1. InAlO₃ in R3c: MACE-MPA-0 (machine-learned potential) Hill shear modulus 91.25 GPa, VRH Young's modulus 231.6 GPa, C11 344.3 GPa, C12 148.2 GPa, C13 84.70 GPa, C33 231.5 GPa
2. (112̄0) ordered NiSb₀.₅As₀.₅ surface in P6̄m2, film 7.5 angstroms in thickness: r2SCAN meta-GGA E_vac − E_F 4.87 eV
3. YNbO₄ in P2/c: SCAN (remark: doubtful: it includes the strain energy of another functional's geometry) formation enthalpy -3.56 eV/atom
4. InGa₅P₂As₄ in P3m1, neutral Ga-site vacancy (V(Ga)) (site 2 of 5), 36-atom supercell: DFT (PBEsol) (remark: doubtful) total spin moment per cell 0.060 μ_B, maximum local spin moment 0.008 μ_B
5. orthorhombic CaCl2 in Pnnm, (001) surface, 10.3 Å film: optB88-vdW surface formation energy 0.58 J m⁻²
6. (110) rock-salt CsCl surface in Fm3̄m, film 9.7 angstroms in thickness: DFT (PBE) ionisation energy 5.52 eV [observed: CsCl (Pm-3m): ionisation energy 7.71 eV (photoelectric threshold)]
7. WMo3S8 in Pmm2: HSE03 calculated largest energy gap near the Fermi level 1.269 eV, calculated ε(lowest unoccupied) − ε(highest occupied) 1.269 eV
8. Cd2YBiO4Br2 in Pm: MACE-MPA-0 (machine-learned potential) formation enthalpy -1.78 eV/atom
9. ordered Ge₀.₅Sn₀.₅O₂ in C2: DFT (PBEsol) cell volume per atom 18.6 Å³ per atom
10. CdHg4Se4Te in Imm2, Sb substituting for Hg (site 4 of 4), 1 in 12: r2SCAN meta-GGA (remark: doubtful: it includes the strain energy of another functional's geometry) substitution energy 1.47 eV
11. AlN, free-standing 2D crystal: rSCAN electron affinity χ 2.19 eV
12. (101̄0) ordered Cd₀.₅Zn₀.₅S surface in P6₃mc, film 6.9 angstroms in thickness: PET-OMat-S (machine-learned potential) surface formation energy 0.38 J m⁻²
13. ZnCd₂Sn₃O₆ in Cm: DFT (PBE) directionally averaged hole effective mass (harmonic mean) 0.353 m_0, mixing energy relative to CdSnO₂ and ZnSnO₂ in the Cm structure 8.602 meV per atom
14. Y₂CdS₄ in I4₁/amd, substitutional Tl impurity at the Cd site (Tl(Cd)), 1 out of 4: r2SCAN+SOC (remark: doubtful: it includes the strain energy of another functional's geometry) substitution energy 1.44 eV
15. (112̄0) ordered Mg₀.₅Zn₀.₅Se surface in R3m, film 8.1 angstroms in thickness: RPBE calculated bandgap energy 2.36 eV
16. GdLi in Pm3̄m: DFT (PBE) (remark: doubtful) D(E) averaged from about 0.2 eV below to about 0.2 eV above E_F 1.462 states/eV per atom, spin polarization near E_F -23.30 %